{"compound": "Hf3Sn", "space_group": "Pm-3m, No. 221", "method": "HSE", "density of states within about 0.2 eV of the Fermi energy [states/eV per atom]": 0.558, "Fermi velocity averaged over the Fermi surface [10⁵ m/s]": 4.454}
{"compound": "Mg2LaPt", "space_group": "Cmcm", "method": "r²SCAN+SOC", "density of states within about 0.2 eV of the Fermi energy [states/eV per atom]": 0.506}
{"compound": "Ni3Sn-type Ti3In", "system": "under uniaxial strain of -0.5% in the [1-100] direction", "method": "r²SCAN-L", "density of states within about 0.2 eV of the Fermi energy [states/eV per atom]": 0.942}
{"compound": "ZnGa2Se4", "space_group": "R3m, No. 160", "method": "vdW-DF3-opt2", "density of states within about 0.2 eV of the Fermi energy [states/eV per atom]": 0.114}
{"compound": "PtCu5", "space_group": "P2/m, No. 10", "method": "vdW-DF2", "density of states within about 0.2 eV of the Fermi energy [states/eV per atom]": 0.324, "shear modulus (VRH average) [GPa]": 35.97, "Hill-averaged Young's modulus [GPa]": 97.58, "Poisson's ratio (Hill)": 0.356, "v_L (polycrystal) [km s⁻¹]": 3.992, "aggregate shear-wave velocity V_S [km s⁻¹]": 1.886}
{"compound": "Pd7Cd", "space_group": "Fm-3m", "system": "-2.4% biaxial strain in the (110) plane", "method": "r²SCAN", "density of states within about 0.2 eV of the Fermi energy [states/eV per atom]": 1.259, "elastic strain energy [meV/atom]": 12.69, "direction-averaged in-plane stress σ_ip (positive for tension) [GPa]": -5.453}
{"compound": "Pd2Au3In3", "space_group": "P-62m, No. 189", "method": "rev-vdW-DF2", "density of states within about 0.2 eV of the Fermi energy [states/eV per atom]": 0.224}
{"compound": "Mg4Sn3", "space_group": "Immm, No. 71", "system": "external pressure of 2 GPa", "method": "r²SCAN", "density of states within about 0.2 eV of the Fermi energy [states/eV per atom]": 0.362}
{"compound": "Ag4InSn2Sb", "space_group": "Pmm2", "method": "r²SCAN+rVV10", "density of states within about 0.2 eV of the Fermi energy [states/eV per atom]": 0.344}
{"compound": "W5Al2C3", "space_group": "R-3m, No. 166", "system": "-4.5% (11-20) biaxial strain, out-of-plane dimension fixed", "method": "r²SCAN", "density of states within about 0.2 eV of the Fermi energy [states/eV per atom]": 0.552, "elastic strain energy [meV/atom]": 106.8, "direction-averaged in-plane stress σ_ip (positive for tension) [GPa]": -32.52}
{"compound": "Pd6TlSb", "space_group": "P4/mmm, No. 123", "method": "WC", "density of states within about 0.2 eV of the Fermi energy [states/eV per atom]": 0.371}
{"compound": "BaRu2SiP", "space_group": "I4mm, No. 107", "method": "GGA-PBEsol", "density of states within about 0.2 eV of the Fermi energy [states/eV per atom]": 0.395}